DFT results

LiSnBr3 in Cmc21, sheet, 2 layers / HSE12 / E_vac − E_CBM 3.17 eV
barium manganese platinum oxide (BaMnPtO6) in P312, (11-20) surface, 5.1 Å film / HISS (remark: doubtful: the cells may be in different spin or electronic states, so their differences needn't come from the stated change) / E_vac − E_CBM 5.01 eV
calcium cadmium iodide (CaCdI4) in C2/m, isolated sheet, 2 layers / r2SCAN+D3(BJ) / E_vac − E_CBM 3.94 eV
calcium nickel oxide (Ca2Ni3O8) in C2/m, (110) surface, 15.0 Å film / PBEsol / E_vac − E_CBM 4.96 eV
ZnGaAsS in R3m, (11-20) surface, 13.7 Å film / r2SCAN+D3(BJ) / E_vac − E_CBM 3.67 eV
NaO (sodium peroxide) in Immm, (010) surface, 12.1 Å film / MGGAC / E_vac − E_CBM 1.81 eV
HfW2O8 (hafnium tungstate) in P-3m1, isolated sheet, 3 layers / LDA / E_vac − E_CBM 5.38 eV
SrZrO3 (strontium zirconate) in C2/c, (001) surface, 11.1 Å film / rSCAN / E_vac − E_CBM 1.60 eV
CaCl2, (101) film, about 14 Å thick / HSE06 / E_vac − E_CBM 1.76 eV
lithium yttrium sulfide (LiYS2) in I4_1/amd, (100) surface, 10.8 Å film / WC / E_vac − E_CBM 3.25 eV
FeF2 (iron(II) fluoride), (001)-oriented slab, about 10 Å thick, with H for the outermost F / r2SCAN (remark: doubtful: the result may owe much to the strain of another method's geometry) / E_vac − E_CBM 4.04 eV
Sc5Ga2N7 in C2/m, (100) surface, 9.8 Å film / r2SCAN+SOC / E_vac − E_CBM 3.74 eV
ordered PbSe0.75Te0.25 in P2_1/m, (001) surface, 10.1 Å film / SCAN / E_vac − E_CBM 3.85 eV
lithium radium iron fluoride (LiRaFeF6) in P312, (11-20) surface, 5.3 Å film / HSE06 / E_vac − E_CBM 3.46 eV
CaCO3-IIIb in P-1, (001) surface, 12.4 Å film / HISS / E_vac − E_CBM 0.83 eV
OsBiSe in P21/c, (010) surface, 12.8 Å film / PBEsol / E_vac − E_CBM 4.44 eV
sodium chromium oxide (Na3CrO4), (100)-oriented slab, about 10 Å thick (on the ordered crystal's own axes), with S for the outermost O / MS-B86bl / E_vac − E_CBM 4.47 eV
Ga3InSe3S, isolated sheet / PBEsol / E_vac − E_CBM 4.04 eV
sodium lithium zinc selenide (NaLiZnSe2) in C2/m, (110) surface, 7.6 Å film / HSE06 / E_vac − E_CBM 2.73 eV
rubidium iridium oxide (Rb4IrO4) in I4/m, (100) surface, 16.3 Å film / LDA (remark: not the ground state) / E_vac − E_CBM 0.96 eV
barium strontium zinc phosphide (BaSrZnP2) in Cmc2_1, (100) surface, 4.2 Å film / sX-LDA / E_vac − E_CBM 1.64 eV
strontium beryllium nitride (SrBe2N2) in I4/mcm, (100) surface, 5.6 Å film / HSE06 / E_vac − E_CBM 2.44 eV
ordered Mg0.75Zn0.25O in Imm2, (100) surface, 8.7 Å film / mBEEF / E_vac − E_CBM 2.57 eV
ytterbium zinc arsenide (YbZn2As2) in P-3m1, (11-20) surface, 4.1 Å film / PBEsol / E_vac − E_CBM 3.27 eV
praseodymium aluminum hydride (PrAlH6) in R-3m, (11-20) surface, 9.4 Å film / PBEsol / E_vac − E_CBM 4.13 eV
rubidium copper oxide (RbCuO2) in C2/c, (100) surface, 12.7 Å film / PBEsol / E_vac − E_CBM 3.94 eV
barium tantalum oxide (Ba2Ta2O7) in C2/m, (110) surface, 18.6 Å film / r2SCAN / E_vac − E_CBM 1.87 eV
Sc4C2SbTe in P-6m2, (11-20) surface, 6.9 Å film / r2SCAN / E_vac − E_CBM 3.42 eV
Mg2Zn3S5 in I-4m2, (100) surface, 3.9 Å film / LDA / E_vac − E_CBM 3.12 eV
yttrium aluminum nitride (YAlN2) in Pna2_1, (010) surface, 10.5 Å film / HSE06 / E_vac − E_CBM 1.49 eV
YSc2InN4 in Imma, (110) surface, 11.5 Å film / HSE06 / E_vac − E_CBM 1.98 eV
potassium thallium bromide (K2TlBr3) in Immm, (001) surface, 20.9 Å film / r2SCAN / E_vac − E_CBM 1.19 eV